First-principles data

tetragonal (P42/nmc) ZrO2 with S on 1.56% of the anion sites, stress-free, Zr32O63S cell; HSE06 on r²SCAN+rVV10 geometries (remark: not checked against measurements); E_HOMO − E_HOMO(polar Pca2_1 phase), anion-aligned -0.04 eV; lowest unoccupied level relative to that of the polar Pca21 phase, aligned at the anions 0.18 eV
non-polar orthorhombic (Pbcn) Hf0.5Zr0.5O2 with Al on 12.5% of the cation sites and W on 6.25% of the cation sites, stress-free, one quasi-random Hf13Zr13Al4W2O64 cell; HSE06 on r²SCAN+rVV10 geometries (remark: not checked against measurements); E_HOMO − E_HOMO(polar Pca2_1 phase), anion-aligned -0.10 eV; lowest unoccupied level relative to that of the polar Pca21 phase, aligned at the anions 0.09 eV